Computed values

We ran r2SCAN+D4+SOC on C2N2S2Se (Pnma) (at 1 GPa) and found that its conduction-band effective mass is 0.74 m_e.
We ran r2SCAN on La5KS8 (I-4) and found that its conduction-band effective mass is 0.79 m_e.
When In4AlP3As2 (Imm2) is calculated with LDA, the conduction-band effective mass is 0.05 m_e.
We ran PBEsol on BaPb2Te3 (P-3m1) (+1% biaxial strain in the (0001) plane, other dimensions held) and found that its conduction-band effective mass is 0.17 m_e.
We ran MS2 on Na2TlPTe4 (I-42m) and found that its conduction-band effective mass is 0.52 m_e.
We ran LDA on monoclinic C14H24Si2 (C2/m, #12) (remark: doubtful) and found that its conduction-band effective mass is 2.46 m_e.
We ran mBJ on MgZnNa4Si2Se8 (Amm2) (at 1 GPa) and found that its conduction-band effective mass is 0.37 m_e.
When hexagonal MgHCl (P6_3/mmc, #194) (under biaxial strain of +2.25% in the (11-20) plane) is calculated with PBEsol, the conduction-band effective mass is 0.40 m_e.
We ran GLLB-SC on monoclinic Ca4Cd2As2BiSb (Cm, #8) and found that its conduction-band effective mass is 0.12 m_e.
We ran HSE06+D3 on monoclinic benzene (C6H6) (pressure: 3 GPa) and found that its conduction-band effective mass is 1.06 m_e.
We ran LDA on RbClF6 (R-3m) (remark: doubtful) and found that its conduction-band effective mass is 1.57 m_e.
When orthorhombic C12H8O4S4 (C222_1, #20) (under biaxial strain of -2.4% in the (001) plane) is calculated with rVV10, the conduction-band effective mass is 1.56 m_e.